Simulation summary

an O vacancy holding one H in amorphous In-Ga-Zn oxide (In:Ga:Zn = 1:1:4)
functional: HISS
remark: a learned potential made the glass; not checked against measurements; some of its traps are shallow in r2SCAN, and may ionise in a larger cell
standard deviation of the ε(+1/-1) transition level across defect sites: 0.19 eV
σ of ε(+1/-1) over sites, after any downhill hop at each charge: 0.20 eV

amorphous indium zinc oxide (2:1 In:Zn) with one O replaced by N
functional: DD-PBE0
remark: a learned potential made the glass; not checked against measurements, and a related check on crystals missed
standard deviation of the ε(+1/-1) transition level across defect sites: 0.26 eV
SD over sites of the (+1/-1) CTL above the VBM: 0.24 eV

an O vacancy in amorphous In-Ga oxide (In:Ga = 1:5)
functional: r²SCAN
remark: a learned potential made the glass; not checked against measurements; the RPA puts such levels lower in energy
standard deviation of the ε(+2/0) transition level across defect sites: 0.38 eV
σ of ε(+2/0) over sites, after any downhill hop at each charge: 0.28 eV
standard deviation across sites of the ε(+2/0) level, with the +2 and 0 states at the same site: 0.42 eV

a-InGaZnO4 with interstitial H
functional: r²SCAN
remark: a learned potential made the glass; not checked against measurements; the RPA puts such levels lower in energy
standard deviation of ε(+1/-1) across sites (hydride only for q = -1): 0.18 eV

F occupying the oxygen site in amorphous 4:1:1 In-Ga-Zn oxide
functional: HISS
remark: a learned potential made the glass; not checked against measurements; some sites trap no further electrons; some of its traps are shallow in r2SCAN, and may ionise in a larger cell
standard deviation of the ε(+1/-1) transition level across defect sites: 0.40 eV

H_i in a-In-Ga-Zn-O (In:Ga:Zn = 3:1:2)
functional: HSE06 (relaxed in HSE06)
remark: a learned potential made the glass; not checked against measurements; the RPA puts such levels lower in energy
standard deviation of ε(+1/-1) across sites (hydride only for q = -1): 0.20 eV

F on O's site in amorphous In-Ga-Zn oxide (In:Ga:Zn = 2:2:1)
functional: HSE06
remark: a learned potential made the glass; not checked against measurements; some sites trap no further electrons; some of its traps are shallow in r2SCAN, and may ionise in a larger cell
standard deviation of the ε(+1/-1) transition level across defect sites: 0.25 eV

Cl occupying the oxygen site in amorphous 1:3:6 In-Ga-Zn oxide
functional: HISS
remark: a learned potential made the glass; not checked against measurements; some of its traps are shallow in r2SCAN, and may ionise in a larger cell
standard deviation of the ε(+1/-1) transition level across defect sites: 0.46 eV